Calculated properties

According to DFT (r2SCAN), a Ca$_{15}$Hf$_2$Ti$_{13}$Tc$_2$O$_{48}$(010) slab (space group P1, triclinic) has a specific surface energy of 1.3 J m⁻².

At the DFT (r2SCAN) level, a (1 1 0)-oriented CuBa10B5N12 surface (space group P4_2/m) (remark: may be polar) shows a specific surface energy of 0.7 J m⁻².